{"compound": "(100) Sc2GeTe4 surface", "space_group": "C2/m", "method": "band alignment in G0W0 (on r2SCAN's bands)", "ionization energy (G0W0) [eV]": 5.37, "depth of the G0W0 conduction band minimum below the vacuum level at the most stable surface [eV]": 4.50}
{"compound": "(102) CuPN2 surface", "space_group": "I-42d", "method": "band alignment in G0W0 (on r2SCAN's bands)", "remark": "a learned potential puts a cut that couldn't be used 0.13 J/m² lower", "ionization energy (G0W0) [eV]": 6.13, "depth of the G0W0 quasiparticle conduction band edge below the vacuum level [eV]": 3.35}
{"compound": "BiScO4", "space_group": "P2/c", "system": "(101) surface", "method": "band alignment in G0W0 (on r2SCAN's bands)", "remark": "about 1.3 eV less on a face of like energy", "ionization energy (G0W0) [eV]": 8.02, "depth of the G0W0 quasiparticle conduction band edge below the vacuum level [eV]": 5.30, "G₀W₀ hole barrier Φ_h from Si at the lowest-energy surface [eV]": 2.09}
{"compound": "DyVO4", "space_group": "I41/amd", "system": "(100) surface, atoms: as cut", "method": "band alignment in G0W0 (on r2SCAN's bands)", "remark": "4f levels left out", "ionization energy (G0W0) [eV]": 8.83, "depth of the G0W0 quasiparticle conduction band edge below the vacuum level [eV]": 3.63}